Calculated properties

formula  system  theory  remark  result
amorphous In-Ga-Zn-O (In:Ga:Zn = 1:4:1)  Ga atom (neighbours O at 1.81, 1.83 and 1.88 Å; nearest metal Zn at 2.96 Å; 2.09 Å from the defect) with the most spin in its sphere at interstitial H (charge 0; as a hydroxyl; nearest metals Ga at 2.1 Å, Ga at 2.4 Å, Zn at 2.4 Å, Ga at 2.6 Å and Ga at 3.3 Å)  LAK on r2SCAN geometries  not checked against measurements; a learned potential made the glass; it may ionize in a larger cell; the isotropic part lacks core polarization; this form is never the stable one in HSE06  isotropic hyperfine parameter for ⁶⁹Ga 2180 MHz; smallest-magnitude ⁶⁹Ga A-tensor principal value 2098 MHz; intermediate-magnitude principal value of the ⁶⁹Ga hyperfine tensor 2101 MHz; principal ⁶⁹Ga HFCC (largest in magnitude) 2340 MHz
reaction Al(CH3CH(CH2)CH3)(CH3)* → Al(CH3CH(CH2)CH3)* + CH3* on Al-terminated γ-TiAl(110)  -  rev-vdW-DF2  this method missed its lab check  intrinsic activation energy of the surface step, from the adsorbed reactant 0.06 eV
the reaction Ti(CH3CH(CH2)CH3)(N(CH3)2)2Cl* → Ti(CH3C(CH2)CH3)(N(CH3)2)2Cl* + H* on Al-terminated Al3Ti(110)  -  rev-vdW-DF2  further bonds break past the saddle  C-H separation at the saddle point for the dissociating bond 1.56 Å; TS imaginary mode frequency with a frozen slab (absolute value) 740 cm-1; net adsorbate charge at the transition state from Bader analysis -1.46 e; ΔE_ZPE‡ for the forward reaction -0.14 eV
gas-phase DEA reaction GaHFCl + e⁻ → GaHCl + F⁻  -  ωB97M-V//ωB97X-D3(BJ)  not checked against measurements  thermochemical threshold at 0 K 2.08 eV
hydroxylated α-Al2O3(0001) surface with 15.3 bridging OH groups per nm²  band of the O-H stretch of OH bonded to two Al (the higher in wavenumber of 2 such; 3 modes per cell) at the reacting site before the step O-H* + SiMe2(NMe2)2 → O-SiMe2(NMe2)* + HNMe2, supercell cross-section 1.4 nm²  GGA-PBEsol  not checked against measurements; rough, from few k-points  in-plane infrared intensity Ix + Iy per cell 15 km/mol
surface-bound CH3C(CH2)(CH3)N on aluminum-terminated Al3Ta(110)  -  RPBE//rev-vdW-DF2  the same calculation in rev-vdW-DF2 missed its lab check  reaction energy to form it from the gases CH4, NH3 and H2 4.17 eV
rock salt GaN with Mg on 4.17% of the cation sites and Hf on 4.17% of the cation sites  stress-free, one quasi-random Ga44Mg2Hf2N48 cell  r²SCAN  the same calculation in r2SCAN+rVV10 missed its lab check  energy relative to the wurtzite-type (B4) structure 814.2 meV per formula unit
fluorine at the Σ3 (112)[1-10] symmetric tilt grain boundary in fcc rhodium  0.71 nm² per solute atom  RPBE  the same calculation in r2SCAN missed its lab check  energy change on moving the solute from a substitutional site in bulk Rh to the most stable segregation site -0.96 eV